We ran rVV10 on HfSeS (space group P2/m) and found that its highest zone-center phonon frequency of the computed cell is 299.9 cm^-1 and its ΔH<sub>mix</sub> relative to HfS<sub>2</sub> (P-3m1) and HfSe<sub>2</sub> (P-3m1) is 3.484 meV/atom.